Computed values

r2SCAN, for one domain at 0 K predicts that CdZn$_3$S$_4$ [No. 215] has an absolute value of the piezoelectric charge constant d$_{33}$ along the c axis of 0.0 pC/N.
phonons at Γ and the response to a field (r2SCAN+rVV10) predicts that HgZnSnTe4 [I-4] (temperature: 600, carriers: electrons, doping: 19) has an AMSET input static dielectric constant ε$_0$ of 14.2 and an effective polar-mode energy E$_{po}$ of 13 meV.
DFT-r2SCAN predicts that Be$_8$Si$_3$ [No. 72] has an RMS Fermi velocity v$_F$,rms of 7.08 10⁵ m/s, a plasma frequency along the a axis of 5.20 eV, a plasma frequency for light polarized along b of 5.03 eV and an ω$_p$,c of 7.69 eV.
r2SCAN+rVV10 gives a (210)-oriented CuSb$_2$ surface [No. 225] a surface energy per unit area of 0.46 J/m^2.
DFT-r2SCAN predicts that TlTiO(AsO4) [Pna21] has a volume of 14.9 Å³/atom.
DFT-r2SCAN predicts that Ta$_3$Co$_2$Ni$_4$Zn$_3$ [No. 164] has a largest atom-resolved magnetic moment of 1.40 μ_B, a volume magnetization μ$_{0M}$ of 0.00 T, an abs((N_↑ − N_↓)/(N_↑ + N_↓)) at E$_F$ of 0.00 % and a magnetic energy difference ΔE = E$_{other}$ − E$_{FM}$ (lowest-energy other order) of -49 meV per magnetic atom.
r2SCAN+rVV10 gives Pt$_3$HfS$_8$ [No. 164] a G of 25 GPa and a modulus of elasticity in tension of 62 GPa.
DFT-PBEsol gives SnTa$_2$MoS$_6$ [No. 182] a density ρ of 6.36 g/cm³ and a ΔE vs. competing phases of -12 meV atom⁻¹.
r2SCAN+U gives V$_6$O$_{13}$ [No. 12] a G of 74 GPa and a modulus of elasticity in tension of 194 GPa.
DFT-HSE06 gives FeSeS [Pbca] a calculated minimum direct band gap of 2.26 eV.
DFT-r2SCAN predicts that Cs3MgTiBr9 [P6322] has a calculated E$_{gap}$ of 1.96 eV.
r2SCAN+rVV10 gives NbPo$_3$ [No. 63] an incompressibility of 41 GPa.